formula & system & method & remark & ⁶⁷Zn NMR quadrupolar coupling parameter C_Q [MHz] \\
\hline
amorphous InGaZnO4 (cooled at 3 K/ps) & Zn atom (bonded to 5 O; to 4 O without the defect; 3.73 Å from the defect) at interstitial H (charge -1; as a hydroxyl; nearest metals Ga at 2.4 Å, Zn at 2.5 Å, Zn at 2.6 Å, In at 2.7 Å and In at 2.8 Å) & HSE06 on r2SCAN geometries & such values missed their lab check; a learned potential made the glass; metals trap two of the electrons, and in HSE06 such forms are almost never as stable as charge +1; includes a lasting rearrangement of the glass; the sign means little, as η is near 1 & -10.3 \\
amorphous 1:1:2 indium-gallium-zinc oxide & Zn atom (bonded to 4 O; 3.22 Å from the defect) at an O vacancy holding one H (charge -1; as H on metal; the missing O was bonded to 1 In, 1 Ga and 2 Zn; nearest metals In at 1.7 Å, In at 2.1 Å, Zn at 2.2 Å, Ga at 2.7 Å and Zn at 3.2 Å) & HSE06 on r2SCAN geometries & such values missed their lab check; a learned potential made the glass; metals trap two of the electrons, and in HSE06 such forms are almost never as stable as charge +1; includes a lasting rearrangement of the glass & 14.2 \\